Compound  Symmetry  System  Method  Remark  Result
Nb$_{2}$AsP  C2  substitutional Si on the P site (SiP) (site 2 of 2), substitution level 1/9  SG4  -  theoretical highest occupied to lowest unoccupied eigenvalue gap 0.000 eV
Ga$_{4}$NPAs$_{2}$  Amm2  neutral vacant As site (VAs), calculated in a cell of 32 atoms  LDA  -  theoretical highest occupied to lowest unoccupied eigenvalue gap 0.000 eV
ZrSn$_{2}$Se$_{6}$  P-3m1  substitutional Cl on the Se site (ClSe) (site 3 of 3), substitution level 1/24  r2SCAN+D3(BJ)  -  theoretical highest occupied to lowest unoccupied eigenvalue gap 0.000 eV
Li$_{2}$VF$_{6}$  P4$_{2}$/mnm  substitutional Zn on the Li site ($\mathrm{Zn_{Li}}$), substitution level 1/8  PBE0  -  theoretical highest occupied to lowest unoccupied eigenvalue gap 0.465 eV; net spin magnetization integrated over the cell 5 μB; max. atomic spin moment m$_{s}$ 1.345 μB
In7AlSb8  P1  Mg substituting for In (site 7 of 7), 1 in 14  PBEsol  -  theoretical highest occupied to lowest unoccupied eigenvalue gap 0.000 eV
ReSTe  I-4m2  -  rev-vdW-DF2  -  theoretical highest occupied to lowest unoccupied eigenvalue gap 0.039 eV
In$_{6}$NPAs$_{4}$  Pm  neutral vacant In site (VIn) (site 5 of 6), calculated in a cell of 24 atoms  r²SCAN  -  theoretical highest occupied to lowest unoccupied eigenvalue gap 0.000 eV
Y$_{2}$Sc$_{3}$AlN$_{6}$  Pm  neutral Y antisite on the Sc site (YSc) (site 1 of 3), calculated in a cell of 24 atoms  LDA  -  theoretical highest occupied to lowest unoccupied eigenvalue gap 0.022 eV
half-Heusler NbIrGe  F-43m  neutral vacant Ge site (VGe), calculated in a cell of 48 atoms  HSE06  doubtful: the run may have ended in a false, metastable or unconverged electronic or spin state  theoretical highest occupied to lowest unoccupied eigenvalue gap 0.000 eV
Pb2VO2F5  P-1  Ag substituting for Pb (site 1 of 2), 1 in 8  HISS  -  theoretical highest occupied to lowest unoccupied eigenvalue gap 2.509 eV; net spin magnetization integrated over the cell 1 μB; max. atomic spin moment m$_{s}$ 0.662 μB
glaserite-type K$_{3}$NaMo$_{2}$O$_{8}$  P-3m1  neutral vacant O site (VO) (2-fold site), calculated in a cell of 42 atoms  r²SCAN  -  theoretical highest occupied to lowest unoccupied eigenvalue gap 2.075 eV
NaRuF6  R-3, No. 148  iron-on-ruthenium substitution (Fe_Ru), site fraction 1/4  HLE16  -  theoretical highest occupied to lowest unoccupied eigenvalue gap 0.916 eV